DFT results

Q: What does B3LYP-D4/C-PCM give for the third TS in the aqueous-phase cleavage of the Ga-O bond of GaF₂(H₂O)-OGa(OH)₂(H₂O) (a cluster model of Ga₂O₃) by HF accompanied by H₃O⁺ (3 further explicit waters, etchant at 1 mol/L, its parts already together, a path on which the metal first binds the new group; at this point: Ga-O breaks and H transfer)?
A: The Ga-O distance (bond to the leaving group) is 2.446 Å and the magnitude of the imaginary frequency is 499 cm-1.